Relaxed structures from a DFT study of the Zn vacancy at the perfect basal screw dislocation in ZnO (P63mc)

They can include metastable forms and reference structures, such as a clean host or a free molecule. Learned potentials proposed many of the starting structures, and made any amorphous part.

The defect in the dipole's cell (O288Zn287), relaxed in r2SCAN:
575
Lattice="16.8602 -15.5683 1.6174 16.7856 15.5684 -1.618 0 0 12.941" pbc="T T T"
O 23.557 7.494 -0.763
Zn 10.488 8.075 -0.649
O 12.353 7.46 -0.461
Zn 21.721 8.118 -0.487
O 21.711 10.092 -0.476
Zn 12.352 10.679 -0.481
Zn 12.365 5.486 -0.387
O 17.967 7.476 -0.385
Zn 16.098 8.097 -0.376
O 16.1 10.071 -0.389
Zn 17.966 10.7 -0.387
O 21.76 4.837 -0.325
O 16.113 4.875 -0.287
Zn 17.976 5.504 -0.289
O 17.958 12.674 -0.314
Zn 16.088 13.294 -0.31
O 12.341 2.27 -0.173
O 17.962 2.28 -0.106
Zn 16.097 2.904 -0.11
O 26.38 2.239 0.057
O 16.15 -0.306 0.156
Zn 12.383 0.308 0.204
Zn 18.02 0.315 0.177
O 3.929 2.285 0.202
Zn 21.76 2.932 0.178
Zn 30.09 2.895 0.15
O 18.007 -2.899 0.328
Zn 16.137 -2.28 0.313
O 21.797 -0.284 0.321
O 12.393 -2.9 0.382
O 10.539 -0.311 0.414
Zn 21.757 -2.262 0.463
Zn 7.714 2.855 0.458
Zn 26.38 5.474 0.509
O 10.538 -5.47 0.646
Zn 10.528 -2.28 0.577
O 7.717 4.833 0.592
Zn 23.621 -4.866 0.678
O 23.617 -2.884 0.667
Zn 23.67 0.36 0.654
O 27.35 -5.515 0.941
O 24.56 5.144 0.94
Zn 24.519 7.99 0.904
Zn 6.802 -4.878 0.958
O 6.787 -2.891 1
Zn 27.339 -2.273 1.044
Zn 9.553 5.461 1.014
O 9.549 7.442 0.974
O 20.761 7.491 1.121
O 13.295 10.059 1.133
Zn 20.769 10.703 1.143
O 29.199 -2.918 1.223
Zn 4.928 -2.278 1.215
O 27.321 -0.319 1.191
O 13.307 4.865 1.231
Zn 20.761 5.533 1.249
O 15.163 7.472 1.242
Zn 13.293 8.085 1.156
Zn 18.894 8.108 1.236
O 18.901 10.081 1.233
Zn 15.158 10.694 1.228
Zn 6.78 0.344 1.285
O 9.488 2.238 1.261
O 23.423 2.217 1.33
O 18.896 4.898 1.346
Zn 15.17 5.498 1.328
O 15.15 12.668 1.304
Zn 18.899 13.298 1.305
O 4.936 -0.302 1.422
Zn 29.159 0.339 1.387
Zn 13.285 2.897 1.447
O 32.951 -0.303 1.461
Zn 1.171 0.323 1.478
O 15.153 2.282 1.512
O 20.58 2.249 1.575
Zn 18.768 2.935 1.556
O 15.182 -13.285 1.717
Zn 18.93 -12.655 1.736
O 29.058 2.292 1.724
Zn 27.069 2.881 1.739
O 13.334 -0.309 1.825
O 18.922 -0.328 1.808
Zn 15.196 0.311 1.767
Zn 4.879 2.91 1.82
O 18.946 -10.681 1.904
Zn 15.205 -10.071 1.894
O 15.197 -2.905 1.928
Zn 20.785 0.307 1.906
O 13.343 -10.699 1.965
Zn 20.812 -10.065 1.999
O 15.202 -8.095 1.984
Zn 18.942 -7.476 2.003
O 18.941 -5.499 2.013
Zn 15.2 -4.881 2.002
Zn 13.329 -2.281 1.999
Zn 18.931 -2.297 1.957
Zn 9.547 0.322 2.018
O 20.811 -8.09 2.111
Zn 13.33 -7.48 2.065
O 13.335 -5.503 2.087
Zn 20.812 -4.897 2.109
O 20.799 -2.919 2.06
O 6.71 2.246 2.051
O 27.306 4.817 2.146
O 9.624 -8.075 2.205
O 9.57 -2.907 2.195
O 24.616 -0.384 2.226
Zn 6.765 5.465 2.214
Zn 24.554 -7.496 2.308
O 24.556 -5.512 2.3
Zn 9.572 -4.895 2.27
Zn 24.578 -2.35 2.301
Zn 23.566 5.435 2.52
O 23.538 7.464 2.54
O 7.731 -5.548 2.561
Zn 26.424 -4.912 2.576
Zn 7.741 -2.263 2.624
O 10.511 4.845 2.633
Zn 10.494 8.058 2.593
O 26.421 -2.942 2.666
O 3.979 -2.889 2.829
Zn 30.141 -2.276 2.835
Zn 26.379 0.313 2.829
O 23.173 2.081 2.813
O 12.361 7.455 2.776
Zn 21.707 8.105 2.75
O 16.097 10.075 2.845
O 21.708 10.084 2.759
Zn 12.361 10.677 2.755
O 7.79 -0.287 2.86
Zn 10.485 2.883 2.88
O 21.684 4.883 2.876
Zn 12.368 5.481 2.852
O 17.963 7.489 2.858
Zn 16.091 8.102 2.861
Zn 17.964 10.702 2.851
O 17.961 12.676 2.921
Zn 16.09 13.294 2.92
O 30.138 -0.305 2.987
Zn 3.989 0.329 3.048
O 16.098 4.88 2.954
Zn 17.959 5.52 2.969
O 2.123 -0.298 3.089
Zn 32 0.321 3.075
O 12.342 2.272 3.068
O 17.898 2.278 3.191
Zn 16.041 2.912 3.154
Zn 21.431 2.969 3.178
Zn 16.119 -12.661 3.333
Zn 30.044 2.902 3.309
O 17.988 -13.279 3.352
O 16.116 -0.315 3.397
Zn 12.382 0.307 3.439
Zn 17.981 0.309 3.416
O 3.933 2.282 3.435
O 16.141 -10.689 3.512
Zn 18.005 -10.066 3.523
Zn 16.125 -2.287 3.55
O 21.699 -0.368 3.537
O 26.233 2.229 3.487
O 21.756 -10.684 3.617
Zn 12.361 -10.101 3.573
O 18.005 -8.091 3.624
Zn 16.133 -7.478 3.604
O 16.134 -5.501 3.622
Zn 18.002 -4.888 3.632
O 12.389 -2.909 3.616
O 17.994 -2.912 3.577
O 10.537 -0.311 3.646
O 12.387 -8.116 3.672
Zn 21.755 -7.49 3.73
O 21.748 -5.509 3.736
Zn 12.388 -4.885 3.699
Zn 21.721 -2.345 3.692
Zn 7.716 2.856 3.696
Zn 26.33 5.456 3.731
Zn 10.521 -7.484 3.843
Zn 10.528 -2.279 3.802
Zn 23.554 0.149 3.764
O 7.718 4.834 3.829
O 23.616 -8.122 3.931
O 10.529 -5.501 3.894
Zn 23.616 -4.909 3.928
O 23.594 -2.927 3.923
Zn 24.502 8.084 4.126
O 27.363 -5.534 4.192
Zn 6.797 -4.888 4.165
O 6.787 -2.899 4.231
Zn 24.489 2.843 4.183
O 24.492 4.797 4.178
O 9.552 7.435 4.215
Zn 27.361 -2.286 4.277
Zn 9.556 5.455 4.255
Zn 4.928 -2.283 4.45
O 27.368 -0.319 4.429
O 20.759 7.494 4.374
Zn 13.294 8.084 4.395
O 13.3 10.058 4.372
Zn 20.772 10.7 4.379
O 29.221 -2.918 4.459
Zn 6.78 0.345 4.518
O 9.491 2.241 4.5
O 13.306 4.866 4.473
Zn 20.76 5.535 4.504
O 15.165 7.473 4.483
Zn 18.894 8.114 4.479
O 18.901 10.086 4.47
Zn 15.164 10.69 4.468
O 15.166 12.664 4.542
Zn 18.898 13.295 4.541
Zn 29.215 0.311 4.62
O 18.899 4.885 4.583
Zn 15.168 5.501 4.578
O 4.937 -0.305 4.658
O 32.958 -0.301 4.684
Zn 1.179 0.323 4.708
Zn 13.273 2.9 4.697
O 15.137 2.28 4.782
O 20.656 2.256 4.798
Zn 18.81 2.921 4.81
O 15.148 -13.278 4.935
Zn 18.936 -12.655 4.964
O 18.907 -0.321 5.044
Zn 15.185 0.308 5.015
O 29.138 2.274 4.96
O 18.949 -10.682 5.139
Zn 15.184 -10.074 5.121
O 13.323 -0.312 5.066
Zn 20.765 0.301 5.133
Zn 4.88 2.912 5.054
Zn 27.281 2.894 5.052
O 13.324 -10.701 5.192
Zn 20.814 -10.065 5.237
O 15.195 -8.096 5.221
Zn 18.942 -7.476 5.241
Zn 15.194 -4.883 5.238
O 15.191 -2.907 5.171
Zn 13.322 -2.284 5.233
Zn 18.923 -2.294 5.195
Zn 13.323 -7.485 5.283
O 13.33 -5.507 5.319
O 18.939 -5.5 5.254
O 20.788 -2.919 5.326
Zn 9.549 0.324 5.253
O 6.709 2.246 5.285
O 20.811 -8.091 5.353
Zn 20.808 -4.898 5.359
O 9.572 -2.891 5.428
O 24.618 -0.355 5.355
O 27.297 4.85 5.366
O 9.567 -8.131 5.453
O 24.563 -5.521 5.546
Zn 9.58 -4.87 5.499
Zn 24.578 -2.33 5.526
Zn 6.765 5.468 5.452
Zn 24.559 -7.503 5.55
O 7.73 -5.501 5.799
Zn 26.426 -4.908 5.811
Zn 23.572 5.467 5.787
O 23.571 7.443 5.754
Zn 10.493 8.066 5.833
O 26.419 -2.932 5.892
Zn 7.738 -2.257 5.851
O 23.493 2.194 5.897
O 10.513 4.846 5.874
Zn 26.397 0.314 6.043
O 12.36 7.458 6.015
Zn 21.721 8.1 5.988
O 21.717 10.076 5.995
Zn 12.363 10.671 5.994
O 3.98 -2.892 6.065
Zn 30.158 -2.288 6.076
O 7.79 -0.284 6.093
Zn 10.485 2.885 6.125
O 21.716 4.87 6.104
Zn 12.369 5.484 6.096
O 17.969 7.48 6.098
Zn 16.098 8.097 6.103
O 16.101 10.071 6.086
Zn 17.967 10.7 6.093
O 30.172 -0.317 6.226
O 16.111 4.876 6.192
Zn 17.973 5.51 6.213
O 17.964 12.674 6.16
Zn 16.094 13.29 6.164
O 2.122 -0.3 6.325
Zn 3.987 0.332 6.281
Zn 32.031 0.316 6.311
O 12.342 2.276 6.32
Zn 21.696 2.902 6.339
O 17.941 2.28 6.447
Zn 16.077 2.908 6.399
Zn 16.123 -12.657 6.533
Zn 30.136 2.916 6.537
O 17.991 -13.279 6.576
O 16.123 -0.31 6.637
O 16.14 -10.686 6.733
O 21.758 -0.308 6.74
Zn 12.384 0.313 6.683
Zn 17.986 0.31 6.664
O 26.326 2.24 6.714
O 3.932 2.283 6.666
Zn 12.371 -10.075 6.797
Zn 18.005 -10.063 6.754
Zn 16.136 -7.472 6.833
O 17.996 -2.9 6.824
Zn 16.125 -2.283 6.786
O 21.757 -10.683 6.854
O 12.379 -8.099 6.903
O 18.006 -8.087 6.862
O 16.137 -5.495 6.857
Zn 12.388 -4.884 6.931
Zn 18.004 -4.877 6.872
O 12.388 -2.908 6.855
Zn 21.75 -2.29 6.922
O 10.538 -0.302 6.884
Zn 23.604 0.319 6.89
Zn 7.712 2.858 6.931
Zn 21.759 -7.482 6.97
O 21.757 -5.502 6.976
Zn 10.53 -2.267 7.038
Zn 26.371 5.495 6.987
Zn 10.513 -7.48 7.058
O 10.525 -5.503 7.119
O 7.718 4.835 7.065
O 23.617 -8.12 7.171
Zn 23.621 -4.888 7.164
O 23.608 -2.906 7.15
O 27.361 -5.525 7.431
Zn 6.789 -4.852 7.406
Zn 24.554 2.871 7.399
O 24.533 4.832 7.425
Zn 24.517 8.114 7.352
O 6.783 -2.875 7.466
Zn 27.372 -2.295 7.505
Zn 9.551 5.465 7.49
O 9.547 7.445 7.452
O 27.393 -0.326 7.633
O 20.779 7.475 7.606
Zn 13.3 8.081 7.633
O 13.3 10.056 7.613
Zn 20.775 10.7 7.612
O 29.228 -2.923 7.695
Zn 4.921 -2.271 7.685
O 9.484 2.242 7.737
O 13.319 4.868 7.712
Zn 20.789 5.504 7.733
O 15.169 7.466 7.722
Zn 18.912 8.099 7.716
O 18.908 10.074 7.706
Zn 15.164 10.688 7.707
Zn 6.778 0.347 7.752
Zn 29.242 0.306 7.85
O 18.928 4.879 7.819
Zn 15.184 5.492 7.822
O 15.161 12.662 7.781
Zn 18.899 13.297 7.781
O 4.933 -0.298 7.895
O 32.961 -0.306 7.933
Zn 1.183 0.322 7.949
Zn 13.301 2.901 7.938
O 15.17 2.286 8.03
O 20.803 2.296 8.004
Zn 18.93 2.91 8.029
O 15.208 -13.283 8.162
Zn 18.934 -12.653 8.192
O 29.237 2.27 8.17
Zn 27.412 2.926 8.241
Zn 15.204 -10.063 8.349
O 13.337 -0.307 8.303
O 18.959 -0.299 8.271
Zn 15.199 0.315 8.26
Zn 4.873 2.911 8.289
O 13.336 -10.687 8.409
O 18.95 -10.68 8.369
O 15.198 -2.898 8.411
Zn 18.947 -2.276 8.428
Zn 20.82 0.335 8.353
Zn 20.814 -10.058 8.471
O 15.199 -8.088 8.453
Zn 13.332 -7.468 8.508
Zn 18.948 -7.463 8.475
O 13.336 -5.494 8.55
O 18.953 -5.485 8.489
Zn 15.201 -4.873 8.473
Zn 13.328 -2.279 8.467
O 24.619 -0.287 8.541
Zn 9.548 0.328 8.492
O 6.704 2.247 8.519
O 20.814 -8.084 8.59
Zn 20.821 -4.869 8.592
O 20.816 -2.887 8.553
O 27.341 4.877 8.595
O 9.579 -8.102 8.688
Zn 9.585 -4.854 8.726
O 9.572 -2.879 8.659
Zn 24.575 -2.265 8.744
Zn 6.761 5.469 8.685
Zn 24.555 -7.485 8.79
O 24.558 -5.502 8.786
O 7.732 -5.481 9.024
Zn 26.418 -4.886 9.044
Zn 23.573 5.54 9.01
O 23.577 7.496 8.971
O 26.409 -2.909 9.117
Zn 7.739 -2.248 9.09
O 10.511 4.847 9.105
Zn 10.487 8.083 9.068
Zn 26.427 0.301 9.243
O 23.585 2.25 9.229
O 12.352 7.463 9.248
Zn 21.714 8.106 9.228
O 21.716 10.081 9.23
Zn 12.357 10.674 9.231
O 3.98 -2.893 9.3
Zn 30.151 -2.29 9.321
O 7.789 -0.276 9.33
Zn 12.364 5.489 9.324
O 17.979 7.466 9.332
Zn 16.111 8.092 9.336
O 16.105 10.067 9.321
Zn 17.97 10.698 9.325
Zn 10.484 2.886 9.355
O 16.14 4.869 9.431
O 21.749 4.887 9.353
O 17.961 12.672 9.396
Zn 16.091 13.291 9.402
O 30.157 -0.319 9.478
Zn 3.984 0.336 9.52
O 12.338 2.273 9.542
Zn 18.008 5.492 9.455
O 2.12 -0.299 9.568
Zn 32.019 0.314 9.555
Zn 16.159 2.897 9.631
Zn 21.763 2.924 9.621
O 18.045 2.293 9.682
O 18.009 -13.281 9.813
Zn 16.146 -12.656 9.779
Zn 30.16 2.917 9.796
O 16.166 -0.298 9.87
Zn 12.384 0.312 9.915
Zn 18.034 0.32 9.9
O 26.519 2.225 9.867
O 3.929 2.286 9.906
O 16.147 -10.683 9.964
Zn 12.421 -10.051 10.033
Zn 18.013 -10.058 9.987
Zn 16.142 -2.274 10.021
O 21.785 -0.269 9.973
O 21.754 -10.685 10.087
O 12.396 -8.08 10.133
O 18.01 -8.083 10.092
Zn 16.142 -7.463 10.066
O 16.148 -5.487 10.09
Zn 18.015 -4.863 10.105
O 12.391 -2.896 10.088
O 18.015 -2.885 10.054
O 10.539 -0.301 10.119
Zn 23.637 0.379 10.118
Zn 21.763 -7.462 10.203
O 21.772 -5.48 10.207
Zn 12.401 -4.868 10.166
Zn 21.764 -2.252 10.157
Zn 7.711 2.856 10.164
Zn 26.468 5.587 10.231
Zn 10.539 -7.439 10.283
O 10.533 -5.471 10.344
Zn 10.53 -2.267 10.276
Zn 24.913 3.128 10.286
O 7.716 4.833 10.297
O 23.613 -8.12 10.403
Zn 23.63 -4.834 10.4
O 23.632 -2.845 10.389
Zn 6.791 -4.85 10.646
O 24.587 4.946 10.624
Zn 24.522 8.122 10.599
O 27.349 -5.506 10.668
O 6.783 -2.872 10.7
Zn 27.349 -2.295 10.75
Zn 9.55 5.463 10.72
O 9.544 7.441 10.681
O 20.777 7.466 10.841
O 13.299 10.057 10.845
Zn 20.775 10.708 10.847
O 29.208 -2.92 10.934
Zn 4.922 -2.269 10.919
O 27.339 -0.333 10.88
O 13.312 4.867 10.938
O 15.165 7.467 10.948
Zn 13.297 8.084 10.864
Zn 18.916 8.1 10.947
O 18.91 10.075 10.94
Zn 15.161 10.691 10.936
Zn 6.779 0.347 10.991
O 9.483 2.24 10.969
Zn 15.176 5.493 11.034
Zn 20.825 5.496 10.994
O 15.15 12.665 11.014
Zn 18.898 13.299 11.014
O 4.933 -0.296 11.13
Zn 29.195 0.306 11.093
O 18.962 4.861 11.066
O 32.951 -0.305 11.177
Zn 1.172 0.324 11.187
O 15.162 2.279 11.218
Zn 13.297 2.899 11.154
Zn 19.038 2.891 11.293
O 15.231 -13.287 11.402
Zn 18.93 -12.653 11.439
O 20.975 2.315 11.358
O 29.26 2.266 11.409
O 13.341 -0.306 11.533
O 19.006 -0.281 11.514
Zn 15.203 0.312 11.48
Zn 4.874 2.911 11.526
O 13.357 -10.683 11.645
O 18.947 -10.679 11.607
Zn 15.224 -10.06 11.588
O 15.201 -2.895 11.637
Zn 20.882 0.334 11.626
Zn 27.434 2.927 11.567
Zn 20.813 -10.059 11.704
O 15.209 -8.086 11.684
Zn 13.344 -7.46 11.748
Zn 18.948 -7.464 11.709
O 18.958 -5.486 11.719
Zn 15.208 -4.87 11.707
Zn 13.331 -2.278 11.704
Zn 18.961 -2.263 11.666
Zn 9.547 0.322 11.728
O 20.813 -8.085 11.816
O 13.341 -5.486 11.785
Zn 20.824 -4.861 11.822
O 20.828 -2.88 11.778
O 6.706 2.248 11.757
O 27.374 4.898 11.822
O 9.602 -8.037 11.912
O 9.573 -2.879 11.896
O 24.502 -0.139 11.869
Zn 6.763 5.465 11.919
Zn 24.554 -7.485 12.016
O 24.556 -5.506 12.006
Zn 9.592 -4.856 11.968
Zn 24.544 -2.161 12.007
O 7.737 -5.469 12.259
Zn 26.401 -4.858 12.28
Zn 7.738 -2.259 12.332
O 10.511 4.846 12.337
Zn 23.609 5.493 12.289
O 26.366 -2.876 12.362
O 3.979 -2.886 12.534
Zn 26.39 0.382 12.49
Zn 30.14 -2.28 12.556
O 7.788 -0.283 12.567
Zn 10.486 2.884 12.584
O 30.13 -0.312 12.719
O 2.12 -0.297 12.8
Zn 3.985 0.333 12.757
Zn 31.993 0.316 12.792
Zn 16.125 -12.662 13.043
O 17.995 -13.279 13.058
O 16.142 -10.687 13.213
Zn 18.008 -10.063 13.226
O 21.753 -10.684 13.321
Zn 12.448 -10.05 13.28
O 18.007 -8.088 13.325
Zn 16.137 -7.47 13.308
O 16.142 -5.494 13.325
Zn 18.01 -4.875 13.333
O 12.413 -8.078 13.366
Zn 21.759 -7.479 13.433
O 21.762 -5.5 13.435
Zn 12.403 -4.874 13.407
O 23.614 -8.122 13.634
Zn 10.551 -7.446 13.551
